HSE06 hybrid DFT run on ZnCrVO4 (Imma) finished: electronic permittivity = 4.45, refractive index = 2.11, birefringence = 0.064, reflectance below the gap = 0.127, electronic polarisability = 9.36 Å³ per formula unit